Computed values

* Rb4Tc6S13 [No. 15]: DFT-r2SCAN energy of formation -0.97 eV/atom